crystal & space group & method & result \\
\hline
B$_4$PAsBiSb & Pm, monoclinic & PET-OMAD-S (machine-learned potential) & arithmetic mean of the Voigt and Reuss shear moduli 73.36 GPa; E$_{VRH}$ 181.4 GPa; maximum zone-centre vibrational frequency of the computational cell 758.2 cm-1; ΔE$_{mix}$ vs. R3m B$_4$PAsSb$_2$ and R3m B$_4$PAsBi$_2$ 1.441 meV per atom; Voigt-Reuss-Hill Poisson ratio ν$_{VRH}$ 0.236; speed of sound (longitudinal, polycrystalline) 5.774 km s⁻¹ \\
FePt5 & P-62m & SevenNet-0 (machine-learned potential) & arithmetic mean of the Voigt and Reuss shear moduli 43.24 GPa; E$_{VRH}$ 122.6 GPa; elastic stiffness constant C$_{11}$ 334.9 GPa; elastic stiffness constant C$_{12}$ 241.3 GPa; elastic stiffness constant C$_{13}$ 192.4 GPa; elastic stiffness constant C$_{33}$ 323.0 GPa \\
PtSbSe & Pmn2$_1$, orthorhombic & MACE-MPA-0 (machine-learned potential) & arithmetic mean of the Voigt and Reuss shear moduli 37.21 GPa; E$_{VRH}$ 98.85 GPa; Voigt-Reuss-Hill Poisson ratio ν$_{VRH}$ 0.328; speed of sound (longitudinal, polycrystalline) 3.870 km s⁻¹; aggregate shear-wave velocity V$_S$ 1.957 km s⁻¹; θ$_D$^el 231.2 K \\
HfIrCoIn & Imm2 & SevenNet-0 (machine-learned potential) & arithmetic mean of the Voigt and Reuss shear moduli 20.62 GPa; E$_{VRH}$ 59.51 GPa; Voigt-Reuss-Hill Poisson ratio ν$_{VRH}$ 0.443; speed of sound (longitudinal, polycrystalline) 3.829 km s⁻¹; aggregate shear-wave velocity V$_S$ 1.227 km s⁻¹; θ$_D$^el 163.4 K \\
lanthanum cobalt iridium germanide LaCoIrGe$_2$ & I-4m2, tetragonal & PET-OMat-S (machine-learned potential) & arithmetic mean of the Voigt and Reuss shear moduli 64.43 GPa; E$_{VRH}$ 162.7 GPa; elastic stiffness constant C$_{11}$ 201.7 GPa; elastic stiffness constant C$_{12}$ 75.93 GPa; elastic stiffness constant C$_{13}$ 82.45 GPa; elastic stiffness constant C$_{33}$ 151.9 GPa \\
Sc2FeAl4Ge2 & I4/mmm & PET-OMat-S (machine-learned potential) & arithmetic mean of the Voigt and Reuss shear moduli 58.68 GPa; E$_{VRH}$ 145.0 GPa; elastic stiffness constant C$_{11}$ 170.5 GPa; elastic stiffness constant C$_{12}$ 44.46 GPa; elastic stiffness constant C$_{13}$ 52.29 GPa; elastic stiffness constant C$_{33}$ 184.2 GPa \\
HgCd$_4$SeTe$_4$ & I-4, tetragonal & PET-OMat-S+D3(BJ) (machine-learned potential) & arithmetic mean of the Voigt and Reuss shear moduli 12.49 GPa; E$_{VRH}$ 34.02 GPa; elastic stiffness constant C$_{11}$ 54.56 GPa; elastic stiffness constant C$_{12}$ 32.46 GPa; elastic stiffness constant C$_{13}$ 36.58 GPa; elastic stiffness constant C$_{33}$ 50.27 GPa \\
ZrTiS2Se2 & P2/m & HSE06+D3(BJ) & arithmetic mean of the Voigt and Reuss shear moduli 35.56 GPa; E$_{VRH}$ 85.19 GPa; Voigt-Reuss-Hill Poisson ratio ν$_{VRH}$ 0.198 \\